First-principles data

According to DD-PBE0 on HSE06 geometries, Mg on Al's site next to a vacancy of O in α-Al2O3 (space group R-3c) (charge 0, spin 1/2, about C1 symmetry) has a sum of Al atomic spin populations of 0.51 electrons, a sum of Mg atomic spin populations of 0.18 electrons and a sum of O atomic spin populations of 0.31 electrons. According to r2SCAN on HSE06 geometries, Mg on the Al site (MgAl) in w-AlN (charge 0, spin 1/2, about C3v symmetry) has a sum of Al atomic spin populations of -0.01 electrons, a sum of Mg atomic spin populations of 0.02 electrons and a sum of N atomic spin populations of 0.99 electrons.